Crystal, System, Method, Remark, Nuclear quadrupole coupling constant C_Q of ¹⁷O [MHz]
amorphous InGaZnO4 quenched at 270 K/ps, "O atom (bonded to 1 In and 2 Ga; 3.32 Å from the defect) at an O vacancy (charge +2; the missing O was bonded to 3 In; nearest metals In at 2.3 Å, In at 2.5 Å, In at 2.7 Å, In at 3.2 Å and Ga at 3.5 Å)", LAK on r2SCAN geometries, such values missed their lab check; a learned potential made the glass, 6.37